{"compound": "Cu impurity at the Mo(110)/bcc-Ta(110) coincidence-site-lattice interface", "system": "0.63 nm² of interface per solute atom, supercell with 9:8 surface cells, rotation angle 19.5°, in-plane strains in Ta of 1.1% and 1.1%", "method": "r2SCAN", "remark": "not checked against measurements; an idealized interface, with no sites tried inside the Ta; an atom of the conductor has entered the other material", "solute segregation energy to the free Mo fracture surface relative to a substitutional site in bulk Mo (negative if bound) [eV]": -1.79}
{"compound": "rutile GeO2", "space_group": "P42/mnm", "system": "Mo on Ge's site, in its lowest form at each charge", "method": "HSE06", "remark": "not checked against measurements", "relaxation volume for q = +1, E_F at the VBM [Å³]": 5.1, "V_rel (q = +1, E_F = CBM) [Å³]": 13.6}
{"compound": "2H⁺/2e⁻ reduction of [SnCl₂(OH)₃(H₂O)]⁻ to [SnCl₂(OH)]⁻ and 3 H₂O in water", "method": "ωB97M-V/C-PCM//B3LYP-D4 with no outer waters", "remark": "the same calculation in ωB97M-V/SMD missed its lab check", "standard half-cell reduction potential versus SHE [V]": 0.40}
{"compound": "wurtzite-structure ZnO with 8.33% of its cation sites occupied by Ca", "system": "(0001) film, -2% epitaxial strain, one Zn₄₄Ca₄O₄₈ SQS supercell", "method": "r2SCAN", "remark": "the same calculation in r2SCAN+rVV10 missed its lab check", "ion-clamped dielectric constant perpendicular to c": 4.13, "ε_∞ parallel to c": 4.28}
{"compound": "the aqueous cleavage of the Sc-N bond of Sc(OH)2(H2O)-NHSc(OH)2(H2O) (a cluster model of ScN) by F⁻", "system": "3 further explicit waters, etchant at 1 mol/L, a path on which the metal first binds the new group", "method": "LC-ωPBE-D3(BJ)/SMD//B3LYP-D4", "remark": "this method missed its lab check; includes the metal's uptake of water; the metal may hold too few waters; forms with a further bridge, which can be much lower, were left out", "Gibbs energy change ΔG for forming the prereaction complex from the separated reactants at 25 °C [kJ mol⁻¹]": -20.3, "ΔG‡(TS1) vs. separated reactants (Sc–F formation, 25 °C) [kJ mol⁻¹]": 1.3, "ΔG(INT) relative to isolated reactants (bond unbroken, new metal-bound group other than H₂O, T = 25 °C) [kJ mol⁻¹]": -62.5, "G(TS2) − G(separated reactants) for Sc–N bond breaking with H transfer at 25 °C [kJ mol⁻¹]": -16.8, "Gibbs energy ΔG of the post-reactive complex relative to the reactants at infinite separation (25 °C) [kJ mol⁻¹]": -99.8}
{"compound": "rutile TiO2 with 1 Al for Ti and 1 F for O in 8 formula units", "system": "lowest arrangement found, (110) film at 0% biaxial strain, space group Cm, the ideal rutile cell's axes a ≤ b, single domain at 0 K and fixed strain", "method": "PBEsol", "remark": "the same calculation in r2SCAN+rVV10 missed its lab check; the cell is polar, so this may be a frozen ferroelectric's response; undoped rutile TiO2 comes out much too soft", "mean static relative permittivity": 112, "static ε_r perpendicular to the film surface": 86.7, "static relative permittivity along the a axis": 84.0, "b-axis static k value": 84.0, "static permittivity ε_c": 169}
{"compound": "amorphous In-Ga-Zn oxide (In:Ga:Zn = 10:1:1)", "system": "O atom (bonded to 4 In; 3.85 Å from the defect) at an O vacancy holding two H (charge +2; as one H on metal and a hydroxyl; the missing O was bonded to 3 In; nearest metals In at 1.8 Å, In at 2.3 Å, In at 2.3 Å, In at 3.2 Å and In at 3.6 Å)", "method": "r2SCAN", "remark": "such values missed their lab check; a learned potential made the glass", "¹⁷O quadrupole coupling constant (C_Q) [MHz]": 2.47, "quadrupolar asymmetry parameter η_Q": 0.09}
{"compound": "the aqueous cleavage of the Si-O bond of Si(OSiH3)3-OSiH3 (a cluster model of SiO2) by water", "system": "3 further explicit waters, in pure water, associative path", "method": "LC-ωPBE-D3(BJ)/SMD//B3LYP-D4", "remark": "this method missed its lab check; the change with temperature is unreliable", "common logarithm of the transition-state theory (TST) rate per bond per second in pure water at 80 °C": -1.7, "common logarithm of the transition-state theory (TST) rate per bond per second in pure water at 160 °C": -1.0}
{"compound": "Ru(0001), with a quarter layer of O in hcp hollows (2×2)", "system": "reaction MoO2Cl2 → MoOCl2* + O*, 1.01 nm² cell", "method": "r²SCAN+rVV10", "QTAIM charge of the reacting Mo atom at the transition state [e]": 1.97, "QTAIM charge of the reacting O atom at the transition state [e]": -0.89}
{"compound": "an isolated pair of neutral Cd and Te atoms", "system": "lowest electronic state found, classical scattering by the repulsive part of the potential, by centre-of-mass energy", "method": "scalar-relativistic ωB97M-V", "remark": "not checked against measurements", "MTCS at 100 eV [Å²]": 5.44, "MTCS at 300 eV [Å²]": 3.59, "MTCS at 1000 eV [Å²]": 2.05, "MTCS at 3000 eV [Å²]": 1.11}
{"compound": "amorphous In-Zn oxide (In:Zn = 1:2)", "system": "O atom (bonded to 2 In and 2 Zn; 2.38 Å from the defect) at interstitial H (charge +1; as a hydroxyl; nearest metals Zn at 2.4 Å, Zn at 2.6 Å, Zn at 2.6 Å, In at 2.7 Å and Zn at 2.8 Å)", "method": "HSE06 on r²SCAN geometries", "remark": "such values missed their lab check; a learned potential made the glass", "¹⁷O quadrupole coupling constant (C_Q) [MHz]": 1.11}
{"compound": "W", "space_group": "Im3̄m", "system": "O–vacancy complex, equilibrated vacancies, P_H₂O = P_H₂ = 1 bar, provided no compound phase forms", "method": "r²SCAN+rVV10 on rescaled r²SCAN geometries", "remark": "not checked against measurements", "log10 of the equilibrium concentration of dissolved O in atoms per host atom at 100 °C": -47.2, "log10 of the equilibrium concentration of dissolved O in atoms per host atom at 400 °C": -26.7, "log10 of the equilibrium concentration of dissolved O in atoms per host atom at 800 °C": -17.0}